Calculated properties

HSE06 predicts that N on Si's site with added H near the interface of SiO2 on Si0.75Ge0.25(001) strained to Si (2.4 Å from interface 1 on the Si0.75Ge0.25 side) (remark: one site in one model; includes a wider rearrangement of the stack; not checked against measurements) has an Eb (>0 bound) vs. interstitial H at 8.3 Å in Si0.75Ge0.25, EF = E_VBM(Si0.75Ge0.25) of 1.29 eV, a hydrogen binding energy (> 0 if bound) relative to the interstitial 8.3 Å within Si0.75Ge0.25, EF at mid-gap of Si0.75Ge0.25 of 1.74 eV and an energy to release H into an interstitial site 8.3 Å into Si0.75Ge0.25, Fermi level at the Si0.75Ge0.25 conduction-band minimum of 1.24 eV.